Simulation summary

willemite-II silicon nitride, point defect H<sub>i</sub><sup>×</sup>, in the silicon-rich limit, using a cell of 28 atoms by GGA-PBE → energy of formation 3.2 eV
trigonal Nb<sub>4</sub>CP<sub>3</sub> in P3m1, point defect V<sub>Nb</sub><sup>×</sup> (site 7 of 8), 48-atom supercell, referenced to the pure elements by LDA → energy of formation 1.8 eV
trigonal Cu<sub>2</sub>GaScO<sub>4</sub> in P-3m1, point defect V<sub>O</sub><sup>×</sup> (next to 1 Cu), 32-atom supercell, referenced to the pure elements by MACE-MPA-0 (machine-learned potential) → energy of formation 5.7 eV
Ge2Si in P3m1, neutral Si vacancy (site 2 of 2), 24-atom cell, Ge-rich by LDA (remark: doubtful: it includes the strain energy of another functional's geometry) → energy of formation 2.6 eV
rhombohedral GeBiSbSe<sub>4</sub> in R3m, point defect V<sub>Se</sub><sup>×</sup> (next to 3 Sb), 28-atom supercell, referenced to the pure elements by LDA → energy of formation 1.6 eV
monoclinic LuScTa<sub>2</sub>O<sub>8</sub> in P2, point defect Sc<sub>Ta</sub><sup>×</sup> (site 2 of 2), 24-atom supercell, referenced to the pure elements by MACE-MPA-0 (machine-learned potential) → energy of formation 3.6 eV
Mg2Zn2S3Se in P3m1, neutral Se-on-S antisite (next to 3 Mg and 1 Zn), 32-atom cell, from the pure elements by GGA-PBEsol → energy of formation 0.5 eV
monoclinic GaAlO<sub>3</sub>, point defect V<sub>O</sub><sup>×</sup> (next to 2 Al and 1 Ga), 30-atom supercell, referenced to the pure elements by GGA-PBE → energy of formation 5.9 eV